Computed values

With r2SCAN, we obtain for Ni₃GeSbAs in Cmcm an E_f of -0.25 eV/atom.